Calculated properties

PET-MAD (a learned potential) predicts that Ge hopping along Si⁰-Si¹⁺-O at a Si(110)/SiO2 interface, model D (entry 50: Si-Si 2.33 Å, Si-O-Si 149°) has an energy after the jump minus energy before of -0.128 eV and an activation barrier E_a for the diffusion jump of 1.02 eV.
a tunnelling model on HSE06 with spin–orbit coupling predicts that As_Si at the a-Ti₀.₅₀Si₀.₅₀/Si contact (plane 4, site 1, 4 Si neighbours, sample 11) has a log base 10 of the area-specific contact resistance in Ω cm² of -9.39.